Simulation summary

At the PBE0-D3(BJ) level, the gas-phase reaction TiH(NMe2)3 → Ti(NMe2)2 + HNMe2 (remark: not checked against measurements) shows a reaction enthalpy at 298 K of 230.1 kJ/mol and a reaction entropy at 298 K and 1 bar of 187 J/(mol K).

At the rev-vdW-DF2//PBE0-D3(BJ) level, the gas-phase reaction NH2CH2CH2NH2 → CH2CH2NH2 + NH2 (remark: not checked against measurements) shows a reaction enthalpy at 298 K of 357.7 kJ/mol.

At the ωB97M-V//PBE0-D3(BJ) level, the gas-phase reaction Sb(OtBu)3 + NH3 → Sb(NH2)(OtBu)2 + tBuOH (remark: not checked against measurements) shows a reaction enthalpy at 298 K of 37.4 kJ/mol, a Gibbs energy of reaction at 298 K and 1 bar of 25 kJ/mol, a Gibbs energy of reaction at 500 K and 1 bar of 14 kJ/mol and a Gibbs energy of reaction at 700 K and 1 bar of 2 kJ/mol.

According to r2SCAN-D4//PBE0-D3(BJ), the gas-phase reaction SiH2F2 → SiHF + HF (remark: not checked against measurements) has a reaction enthalpy at 298 K of 361.5 kJ/mol.

According to ωB97M(2)//PBE0-D3(BJ), the gas-phase reaction SiH2(NMe2)2 + NH3 → SiH2(NH2)(NMe2) + HNMe2 (remark: not checked against measurements) has a reaction enthalpy at 298 K of 5.8 kJ/mol.

According to CCSD(T)//PBE0-D3(BJ), the gas-phase reaction B(NEtMe)3 + HF → BF(NEtMe)2 + HNEtMe (remark: not checked against measurements) has a reaction enthalpy at 298 K of -60.5 kJ/mol.

At the PBE0-D3(BJ)//ωB97X-D3(BJ) level, the gas-phase oxidative addition Ru(C2H5)Cp(CO) + CH3OH → RuH(C2H5)(CH3O)Cp(CO) (remark: the same calculation in ωB97M-V missed its lab check on transition metals' reaction enthalpies; a species has a lower, rearranged form) shows a reaction enthalpy at 298 K of 60.5 kJ/mol.

According to CCSD(T)//PBE0-D3(BJ), the gas-phase reaction Al(Me-amd)(CH3)2 → Al(CH3NC(CH3)NCH2)(CH3)2 + H (Me-amd: N,N'-dimethylacetamidinate) (remark: not checked against measurements) has a reaction enthalpy at 298 K of 368.4 kJ/mol.

At the PBE0-D3(BJ) level, the gas-phase reaction V(NEt2)4 → V(NHEt)(NEt2)3 + C2H4 (remark: not checked against measurements) shows a reaction enthalpy at 298 K of 88.9 kJ/mol and a reaction entropy at 298 K and 1 bar of 177 J/(mol K).

According to ωB97M-V//ωB97X-D3(BJ), the gas-phase reaction HfCpCl3 + SiH3OSiOSiH3 → Hf(SiCl(OSiH3)2)CpCl2 (second reactant: a molecular model of a twofold Si, which is a silylene; surface modeled: silica) (remark: not checked against measurements) has a reaction enthalpy at 298 K of -57.2 kJ/mol, a Gibbs energy of reaction at 100 °C and 1 bar of 14.5 kJ/mol, a Gibbs energy of reaction at 200 °C and 1 bar of 35.5 kJ/mol, a Gibbs energy of reaction at 300 °C and 1 bar of 56.7 kJ/mol and a Gibbs energy of reaction at 400 °C and 1 bar of 78.0 kJ/mol.

According to r2SCAN-D4//PBE0-D3(BJ), the gas-phase reaction Ni(dmamp)2 + HF → NiF(dmamp) + Hdmamp (dmamp: 1-dimethylamino-2-methyl-2-propoxo) (remark: not checked against measurements; a ground state's spin is unsure; the program warned about an electronic state) has a reaction enthalpy at 298 K of 59.1 kJ/mol.

According to optB88-vdW//PBE0-D3(BJ), the gas-phase reaction CH3NHCH2CH2N(CH3)CH3 → CH3N(CH3)CHCH2 + CH3NH2 (remark: not checked against measurements) has a reaction enthalpy at 298 K of 32.2 kJ/mol.

According to CCSD(T)//ωB97X-D3(BJ), the gas-phase reaction SiCl3(CH2CH2CH3) + Si(NH2)(OSiH3)3 → SiCl2(NH2)(CH2CH2CH3) + SiCl(OSiH3)3 (second reactant: a molecular model of an amino group on oxide; surface modeled: silicon oxynitride) (remark: not checked against measurements) has a reaction enthalpy at 298 K of -4.0 kJ/mol.

At the ωB97M-V//PBE0-D3(BJ) level, the gas-phase reaction SiMe2(NMe2)2 + HF → SiMe2F(NMe2) + HNMe2 (remark: not checked against measurements) shows a reaction enthalpy at 298 K of -93.0 kJ/mol, a Gibbs energy of reaction at 298 K and 1 bar of -103 kJ/mol, a Gibbs energy of reaction at 500 K and 1 bar of -111 kJ/mol and a Gibbs energy of reaction at 700 K and 1 bar of -118 kJ/mol.

At the r2SCAN-D4//ωB97X-D3(BJ) level, the addition reaction MoO₂F₂ + HCl → MoO(OH)ClF₂ in the gas phase (remark: not checked against measurements) shows a reaction enthalpy at 298 K of -38.2 kJ/mol.

According to r2SCAN+rVV10//PBE0-D3(BJ), the gas-phase reaction cyclo[C(CH(CH3)2)CH2CH2C(CH3)CHCH] → cyclo[C(CH3)CH2CH2C(CHCH3)CHCH] + CH3 has a reaction enthalpy at 298 K of 238.4 kJ/mol.